Calculated properties

r2SCAN gives Ge9Si (I-4m2) (+2.4% biaxial strain in the (001) plane, other dimensions held) an average distance from each atom to its closest neighbor of 2.481 Å, a shortest Si–X distance (X in the first shell) of 2.457 Å and a maximum first-shell bond length around silicon of 2.457 Å.